First-principles data

| compound | symmetry | case | theory | result |
|---|---|---|---|---|
| BaPtPdIn2 | P4/nmm | (100) face, slab thickness = 9.5 Å | r2SCAN | mean nearest-neighbour (NN) spacing 2.780 angstrom; film thickness (nucleus to nucleus) 7.855 angstrom; minimum nearest-neighbour distance 2.668 angstrom |
| ordered Cd0.5Zn0.5Se | Pmn2_1 | (100) face, slab thickness = 8.2 Å | HSE06 | mean nearest-neighbour (NN) spacing 2.465 angstrom; film thickness (nucleus to nucleus) 6.855 angstrom; minimum nearest-neighbour distance 2.386 angstrom |
| ordered In0.6Al0.4P0.8Sb0.2 | R3m | (11-20) face, slab thickness = 6.2 Å | HSE06 | mean nearest-neighbour (NN) spacing 2.468 angstrom; film thickness (nucleus to nucleus) 4.918 angstrom; minimum nearest-neighbour distance 2.314 angstrom |
| LiSrP | P-6m2 | (11-20) face, slab thickness = 4.2 Å | r2SCAN | mean nearest-neighbour (NN) spacing 2.553 angstrom; film thickness (nucleus to nucleus) 2.831 angstrom; minimum nearest-neighbour distance 2.333 angstrom |
| Au3Sn4 | - | (100) slab, ca. 8 Å thick, in the ordered crystal's own setting, outermost Sn sites occupied by Ge | PBEsol | mean nearest-neighbour (NN) spacing 2.672 angstrom; distance between the outermost atomic planes 6.484 angstrom; nearest-neighbour separation between a substitutional atom and the host film 2.495 angstrom |
| NbIrB3 | Cmcm | (001) face, slab thickness = 7.9 Å | r2SCAN | mean nearest-neighbour (NN) spacing 1.999 angstrom; film thickness (nucleus to nucleus) 6.463 angstrom; minimum nearest-neighbour distance 1.735 angstrom |
| Ti4Ru5Al | P4/mmm | (101) face, slab thickness = 6.0 Å | r2SCAN | mean nearest-neighbour (NN) spacing 2.437 angstrom; film thickness (nucleus to nucleus) 5.116 angstrom; minimum nearest-neighbour distance 2.382 angstrom |
| MgPdGa | Pnma | (100) face, slab thickness = 11.6 Å | r2SCAN | mean nearest-neighbour (NN) spacing 2.617 angstrom; film thickness (nucleus to nucleus) 10.89 angstrom; minimum nearest-neighbour distance 2.484 angstrom |
| NaSO2 | P2/c | (001) face, slab thickness = 8.6 Å | PBEsol | mean nearest-neighbour (NN) spacing 1.719 angstrom; film thickness (nucleus to nucleus) 7.363 angstrom; minimum nearest-neighbour distance 1.517 angstrom |
| Ti2NbGe6 | C222 | (001) face, slab thickness = 13.5 Å | r2SCAN | mean nearest-neighbour (NN) spacing 2.628 angstrom; film thickness (nucleus to nucleus) 11.52 angstrom; minimum nearest-neighbour distance 2.591 angstrom |
| Sr2PdIn2Sn4 | I4/mmm | (101) face, slab thickness = 22.7 Å | r2SCAN | mean nearest-neighbour (NN) spacing 2.904 angstrom; film thickness (nucleus to nucleus) 20.73 angstrom; minimum nearest-neighbour distance 2.656 angstrom |
| NbRuP | Pnma | (010) face, slab thickness = 3.7 Å | r2SCAN | mean nearest-neighbour (NN) spacing 2.432 angstrom; film thickness (nucleus to nucleus) 2.432 angstrom; minimum nearest-neighbour distance 2.405 angstrom |
| TiNb | P4/mmm | (110) face, slab thickness = 9.7 Å | r2SCAN | mean nearest-neighbour (NN) spacing 2.756 angstrom; film thickness (nucleus to nucleus) 7.392 angstrom; minimum nearest-neighbour distance 2.735 angstrom |
| Y2Te3 | Fddd | (001) surface, 6.4 Å film | HSE06 | mean nearest-neighbour (NN) spacing 2.974 angstrom; film thickness (nucleus to nucleus) 4.387 angstrom; minimum nearest-neighbour distance 2.935 angstrom |
| B3PAsSb | Cm | (010) surface, 3.4 Å film | r2SCAN | mean nearest-neighbour (NN) spacing 1.938 angstrom; film thickness (nucleus to nucleus) 2.553 angstrom; minimum nearest-neighbour distance 1.846 angstrom |
| Ir2Co | C2/m | (100) face, slab thickness = 18.6 Å | r2SCAN | mean nearest-neighbour (NN) spacing 2.559 angstrom; film thickness (nucleus to nucleus) 17.44 angstrom; minimum nearest-neighbour distance 2.507 angstrom |
| Sc4GeS3 | I4/mmm | (100) face, slab thickness = 10.5 Å | r2SCAN | mean nearest-neighbour (NN) spacing 2.570 angstrom; film thickness (nucleus to nucleus) 8.492 angstrom; minimum nearest-neighbour distance 2.493 angstrom |
| Au5Zn2 | C2/c | (001) surface, 3.7 Å film | r2SCAN | mean nearest-neighbour (NN) spacing 2.572 angstrom; film thickness (nucleus to nucleus) 2.430 angstrom; minimum nearest-neighbour distance 2.535 angstrom |
| CaCuAs | I4_1md | (110) face, slab thickness = 4.3 Å | r2SCAN | mean nearest-neighbour (NN) spacing 2.499 angstrom; film thickness (nucleus to nucleus) 3.187 angstrom; minimum nearest-neighbour distance 2.270 angstrom |
| Z phase (TaCrN) | - | (100) face, slab thickness = 7.5 Å | PBEsol | mean nearest-neighbour (NN) spacing 2.029 angstrom; film thickness (nucleus to nucleus) 6.141 angstrom; minimum nearest-neighbour distance 1.953 angstrom |
| WRh2Co | - | (100) film, about 8 Å thick ({0001} on the underlying hexagonal axes), with Ir for the outermost Co | PBEsol | mean nearest-neighbour (NN) spacing 2.560 angstrom; distance between the outermost atomic planes 6.495 angstrom; nearest-neighbour separation between a substitutional atom and the host film 2.558 angstrom |
| TaNiSi | Pnma | (100) surface, 6.2 Å film | r2SCAN | mean nearest-neighbour (NN) spacing 2.355 angstrom; film thickness (nucleus to nucleus) 5.700 angstrom; minimum nearest-neighbour distance 2.210 angstrom |
| wolframite-type gallium orthoniobate | - | (010) face, slab thickness = 16.7 Å | HSE06 | mean nearest-neighbour (NN) spacing 1.890 angstrom; film thickness (nucleus to nucleus) 15.52 angstrom; minimum nearest-neighbour distance 1.849 angstrom |
| CaAuBiSe3 | P2_1/m | (001) face, slab thickness = 9.5 Å | PBEsol | mean nearest-neighbour (NN) spacing 2.757 angstrom; film thickness (nucleus to nucleus) 6.884 angstrom; minimum nearest-neighbour distance 2.575 angstrom |
| ReCr2O6 | P4_2/mnm | (100) face, slab thickness = 6.7 Å | r2SCAN | mean nearest-neighbour (NN) spacing 1.863 angstrom; film thickness (nucleus to nucleus) 6.411 angstrom; minimum nearest-neighbour distance 1.788 angstrom |
| Hf5CN4 | C2/m | (110) face, slab thickness = 6.0 Å | r2SCAN | mean nearest-neighbour (NN) spacing 2.086 angstrom; film thickness (nucleus to nucleus) 5.112 angstrom; minimum nearest-neighbour distance 1.997 angstrom |
| HfCu4Zn4 | I4/mmm | (100) surface, 12.6 Å film | r2SCAN | mean nearest-neighbour (NN) spacing 2.562 angstrom; film thickness (nucleus to nucleus) 11.38 angstrom; minimum nearest-neighbour distance 2.499 angstrom |
| VW | - | (100) slab, roughly 8 Å in thickness, outermost V sites occupied by Ta | PBEsol | mean nearest-neighbour (NN) spacing 2.589 angstrom; distance between the outermost atomic planes 6.323 angstrom; nearest-neighbour separation between a substitutional atom and the host film 2.663 angstrom |
| NbNiSi | P4/nmm | (100) surface, 5.3 Å film | r2SCAN | mean nearest-neighbour (NN) spacing 2.383 angstrom; film thickness (nucleus to nucleus) 3.820 angstrom; minimum nearest-neighbour distance 2.237 angstrom |
| Hf2TaSe6 | R-3 | 2D slab, 1L | r²SCAN+D3(BJ) | mean nearest-neighbour (NN) spacing 2.621 angstrom; distance between the outermost atomic planes 3.178 angstrom; a-axis length 6.340 angstrom |
| Mg2Sc6O | Fm-3m | (111) face, slab thickness = 10.4 Å | r2SCAN | mean nearest-neighbour (NN) spacing 2.432 angstrom; film thickness (nucleus to nucleus) 7.885 angstrom; minimum nearest-neighbour distance 2.184 angstrom |
| Co2NiCu | I-4m2 | (100) face, slab thickness = 5.3 Å | PBEsol | mean nearest-neighbour (NN) spacing 2.414 angstrom; film thickness (nucleus to nucleus) 3.544 angstrom; minimum nearest-neighbour distance 2.392 angstrom |